Calculations on the (100) surface plane of WMoN2 in #25 (slab thickness = 10.0 Å) with DFT-PBEsol yield a nearest-neighbor distance averaged over all atoms of 2.123 Å, a film thickness measured between the outermost atomic centers of 8.406 Å and a shortest interatomic contact of 2.067 Å.
Calculations on the (010) surface plane of Al5PAs4 in #8 (slab thickness = 8.0 Å) with DFT-PBEsol yield a nearest-neighbor distance averaged over all atoms of 2.401 Å, a film thickness measured between the outermost atomic centers of 6.532 Å and a shortest interatomic contact of 2.331 Å.
With DFT-PBE, we obtain for the (100) surface of MgCoO2 in Pmn21 (9.8 Å film) (remark: not the ground state) a nearest-neighbor distance averaged over all atoms of 1.918 Å, a film thickness measured between the outermost atomic centers of 8.178 Å and a shortest interatomic contact of 1.837 Å.
Calculations on the (010) surface plane of CdZnF4 in #65 (slab thickness = 14.0 Å) with DFT-PBEsol yield a nearest-neighbor distance averaged over all atoms of 2.067 Å, a film thickness measured between the outermost atomic centers of 13.21 Å and a shortest interatomic contact of 1.961 Å.